Simulation summary

N at the coincidence interface of Mo(110) with Ti-terminated TiN(111), one solute atom per 0.98 nm², matched at 14:13 surface cells, rotated by 0.8°, TiN strained by 0.2% and -2.7%; RPBE (remark: not checked against measurements; an idealized interface, with no sites tried inside the TiN); segregation energy from an interstitial site in bulk Mo (negative if bound) (most stable site) -2.59 eV
a vacancy of Se in free-standing monolayer WSe2 (2H) under 4% biaxial tension; HSE06 hybrid DFT (remark: may be a broken-symmetry spin state; such sites, shapes and spins missed their lab check); net spin moment (charge -1) 1 μB
Zr at a Ni site of the [1-10] Σ9 (221) symmetric tilt grain boundary in NiAl with the CsCl structure, 0.74 nm² per solute atom; GGA-PBEsol (remark: not checked against measurements; a lower, rearranged form isn't counted; the cut leaves faces that lie above the crystal's plain ones); Rice-Wang change in the work of separation per solute atom (negative if embrittling) (solute left where the cleavage finds it) -1.19 eV
monoclinic (P21/c) Hf0.5Zr0.5O2 with Ti on 18.8% of the cation sites, stress-free, one quasi-random Hf13Zr13Ti6O64 cell; HSE06 hybrid DFT (remark: not checked against measurements); calculated band gap (counting any defect levels) 4.73 eV
aqueous cleavage of the Si-O bond of Si(OH)-O at a corner of the prism Si6O9, on the edge between its two triangles, whose other corners bear H (a cluster model of SiO2) by OH⁻, microsolvated by 3 extra waters, 1 mol/L etchant, associative route; PBE0-D3(BJ)/SMD//B3LYP-D4 (remark: this method missed its lab check); Gibbs energy of the reactant complex relative to the separated reactants (25 °C) -28.0 kJ/mol; Gibbs energy of the first transition state relative to the separated reactants (Si-O forms and H transfer, 25 °C) 41.9 kJ/mol; Gibbs energy of the intermediate relative to the separated reactants (adduct, 25 °C) -3.8 kJ/mol; Gibbs energy of the second transition state relative to the separated reactants (Si-O breaks, 25 °C) 30.6 kJ/mol; Gibbs energy of the product complex relative to the separated reactants (25 °C) -36.8 kJ/mol
AlN(10-10) slab, initially bare, with H surface coverage of 8.6 atoms per square nanometre, reaction 1/2 H2(g) → H(surface), A = 0.93 nm² per surface cell; r²SCAN+rVV10 (remark: not checked against measurements); mean reaction energy (from zero up to this coverage) -0.90 eV; mean reaction energy (from 6.5 per nm² up to this coverage) -0.95 eV
clean Si(001)-(2×1), reaction GaCH3(g) → GaCH3* (adsorption of a growth species), lateral cell area of 2.36 nm²; HSE06-D3(BJ)//r²SCAN+rVV10 (remark: not checked against measurements); adsorption energy (negative if bound) -2.47 eV
Mg solute atom at the [001] symmetric tilt Σ5 (210) grain boundary in face-centred cubic Cu, 0.86 nm² per solute atom; r2SCAN meta-GGA (remark: only its sign was checked against measurements); Rice-Wang change in the work of separation per solute atom (negative if embrittling) (solute at its most stable site on either fracture surface) -0.37 eV; change in the work of separation per area (solute at its most stable site on either fracture surface) -0.07 J/m²